DFT results

Q: What does RPBE ΔSCF on r²SCAN+rVV10 geometries give for a surface Ru atom (bonded to 6 Al and 4 Ru, and to O and Si of the adsorbate; 0.2 Å above the adsorbate-free surface's top heavy atom) beside reacted Si(OEt)4 (split into C6H15O3Si (on Al and Ru) and C2H5O (on Al and Ru)) on bare (110) face of RuAl (coverage 1.00 per nm²) (remark: its lab check passed, but had no case like this; other products may be lower)?
A: The E_B(Ru 3d5/2) − E_B(substrate Ru 3d5/2) is 0.31 eV.